DFT results

With a hydrogen-like model (on r²SCAN's band mass), we obtain for interstitial Ga (Ga_i) in zinc-blende cadmium(II) sulfide (F-43m) (remark: a hydrogen-like estimate) a HSE06 donor ionization energy of 0.03 eV.
Calculations on S-site Cd (CdS) in β-mercuric sulfide with a hydrogen-like model (on r²SCAN+rVV10's band mass) (remark: a hydrogen-like estimate) yield a HSE06 donor ionization energy of 0.00 eV and a HSE06 depth of the defect's deepest level from the nearer band edge of 0.01 eV.